Calculated properties

(010)-oriented VTa surface in #65 | r2SCAN | workfunction: 4.67 eV
(101)-oriented Ba6Ga2O10 surface in #87 | the study of adsorption in HSE06+D4 (starting from r2SCAN's structures) (remark: at this coverage) | H adsorption energy (HSE06+D4): 0.211 eV
HgAg2BaF6 in #65 | r2SCAN | formation energy from the elements: -2.10 eV per atom
MoAs4 in #15 | r2SCAN (remark: with most of the surface rearranged) | elongation of the equilibrium crystal habit: 1.12 | flatness of the equilibrium crystal habit: 1.16 | dominant facet family's share of the equilibrium crystal shape (ECS) area: 33 % | weighted surface energy γ̄ (Wulff shape): 0.67 J/m² | 5 nm particle formation energy: 0.013 eV per atom | Wulff crystal sphericity: 0.91